According to ωB97M-V/SMD//B3LYP-D4, the second transition state in the aqueous cleavage of the Si-F bond of Si(OSiH3)(OH)2-F (a cluster model of fluorinated SiO2) by water (3 further explicit waters, in pure water, associative path; at this point: H transfer) has a Si-F Wiberg bond order (bond to the leaving group) of 0.50, an intrinsic atomic orbital charge on the central Si of 1.92 e and an intrinsic atomic orbital charge on the leaving F of -0.65 e.

At the ωB97M-V/SMD//B3LYP-D4 level, the first transition state in the aqueous cleavage of the Si-F bond of Si(OSiH3)3-F (a cluster model of fluorinated SiO2) by NH3 (3 further explicit waters, etchant at 1 mol/L, associative path; at this point: Si-N forms) shows a Si-F Wiberg bond order (bond to the leaving group) of 0.54, an intrinsic atomic orbital charge on the central Si of 1.95 e, an intrinsic atomic orbital charge on the leaving F of -0.60 e and a Si-N Wiberg bond order (forming bond) of 0.19.